Simulation summary

At the r²SCAN+D4 level, Br2CLa2 (space group P-3m1) shows a modulus of rigidity of 15 GPa and a Young's modulus of 37 GPa.